Calculated properties

Q: What does r2SCAN+rVV10 with HSE06 band edges give for the cubic potassium bromide (100)/cubic silicon(111) interface?
A: The valence band offset (KBr relative to Si) is -3.02 eV and the conduction band offset (KBr relative to Si) is 1.38 eV.

Task: estimate the r2SCAN+rVV10 with HSE06 band edges result for the hexagonal molybdenum diselenide (0001)/cubic strontium titanate (100) interface.
Answer: valence band offset (MoSe<sub>2</sub> relative to SrTiO<sub>3</sub>) 1.70 eV and conduction band offset (MoSe<sub>2</sub> relative to SrTiO<sub>3</sub>) -0.232 eV

Q: What does r2SCAN+rVV10 with HSE06 band edges give for R-3c Al2O3(0001) on P-3m1 CaMg2Bi2(0001)?
A: The valence band offset (Al<sub>2</sub>O<sub>3</sub> relative to CaMg<sub>2</sub>Bi<sub>2</sub>) is -5.27 eV and the conduction band offset (Al<sub>2</sub>O<sub>3</sub> relative to CaMg<sub>2</sub>Bi<sub>2</sub>) is 2.36 eV.

Q: What does r2SCAN+rVV10 with HSE06 band edges give for P63/mmc SrIn2P2(0001) on P21 HfZrO4(001) [ferroelectric hafnia (100)]?
A: The valence band offset (SrIn<sub>2</sub>P<sub>2</sub> relative to HfZrO<sub>4</sub>) is 3.89 eV and the conduction band offset (SrIn<sub>2</sub>P<sub>2</sub> relative to HfZrO<sub>4</sub>) is -0.823 eV.

Q: What does r2SCAN+rVV10 with HSE06 band edges give for the tetragonal lanthanum oxyfluoride (100)/tetragonal AlInAs<sub>2</sub>(100) [zincblende (110)] interface?
A: The valence band offset (LaOF relative to AlInAs<sub>2</sub>) is -3.06 eV and the conduction band offset (LaOF relative to AlInAs<sub>2</sub>) is 1.94 eV.

Q: What does r2SCAN+rVV10 with HSE06 band edges give for the tetragonal KGa<sub>3</sub>(110)/cubic indium phosphide (111)A interface, coincidence cell 2?
A: The valence band offset (KGa<sub>3</sub> relative to InP) is 0.894 eV and the conduction band offset (KGa<sub>3</sub> relative to InP) is 0.0316 eV.

Task: estimate the r2SCAN+rVV10 with HSE06 band edges result for Cmcm La3TaO7(110) on P-421m BaS3(101).
Answer: valence band offset (La<sub>3</sub>TaO<sub>7</sub> relative to BaS<sub>3</sub>) -1.40 eV and conduction band offset (La<sub>3</sub>TaO<sub>7</sub> relative to BaS<sub>3</sub>) 1.08 eV

Q: What does r2SCAN+rVV10 with HSE06 band edges give for the cubic magnesium germanide (110)/cubic MgSe<sub>2</sub>(110) interface, coincidence cell 2?
A: The valence band offset (Mg<sub>2</sub>Ge relative to MgSe<sub>2</sub>) is 1.50 eV and the conduction band offset (Mg<sub>2</sub>Ge relative to MgSe<sub>2</sub>) is -0.748 eV.

Q: What does r2SCAN+rVV10 with HSE06 band edges give for the tetragonal tin monoxide (001)/orthorhombic strontium bismuth tantalate (100) interface?
A: The valence band offset (SnO relative to SrBi<sub>2</sub>Ta<sub>2</sub>O<sub>9</sub>) is 3.12 eV and the conduction band offset (SnO relative to SrBi<sub>2</sub>Ta<sub>2</sub>O<sub>9</sub>) is -0.373 eV.

Q: What does r2SCAN+rVV10 with HSE06 band edges give for the monoclinic InGa<sub>3</sub>N<sub>4</sub>(010) [wurtzite (11-20)]/orthorhombic magnesium germanium nitride (010) interface?
A: The valence band offset (InGa<sub>3</sub>N<sub>4</sub> relative to MgGeN<sub>2</sub>) is 0.922 eV and the conduction band offset (InGa<sub>3</sub>N<sub>4</sub> relative to MgGeN<sub>2</sub>) is -1.06 eV.

Q: What does r2SCAN+rVV10 with HSE06 band edges give for the cubic gallium phosphide (110)/rhombohedral aluminum fluoride (10-14) interface?
A: The valence band offset (GaP relative to AlF<sub>3</sub>) is 6.74 eV and the conduction band offset (GaP relative to AlF<sub>3</sub>) is -1.79 eV.

Q: What does r2SCAN+rVV10 with HSE06 band edges give for C2/m MgMoO4(110) on I-42d CuInSe2(110)?
A: The valence band offset (MgMoO<sub>4</sub> relative to CuInSe<sub>2</sub>) is -3.04 eV and the conduction band offset (MgMoO<sub>4</sub> relative to CuInSe<sub>2</sub>) is 1.34 eV.